Simulation summary

We ran HSE06 on r2SCAN geometries on a Ga atom (neighbours O at 1.83, 1.83 and 1.86 Å; H at 1.64 Å; nearest metal Zn at 3.09 Å; 1.64 Å from the defect) at an O vacancy holding two H (charge +2; as one H on metal and a hydroxyl; the missing O was bonded to 1 Ga and 2 Zn; nearest metals Ga at 2.1 Å, Zn at 2.2 Å, Zn at 2.5 Å, Zn at 3.3 Å and Ga at 3.9 Å) in reduced-density amorphous InGaZnO4 (ρ = 5.53 g cm⁻³) (remark: such values missed their lab check; a learned potential made the glass) and found that its C_Q (e²qQ/h) of ⁷¹Ga is -12.9 MHz and its asymmetry η_Q of the quadrupole coupling tensor is 0.38.